DFT results

Crystal & Space group & Method & dω_max/dP [cm-1/GPa] & Mode Grüneisen parameter γ(ω_max) & Minimum mode Grüneisen parameter for frequencies at or above 50 cm-1 & Volumetric elastic modulus [GPa] \\
\hline
Hf3SiO8 & I-42m & DFT (r2SCAN) & 3.6 & 0.99 & -0.28 & 238 \\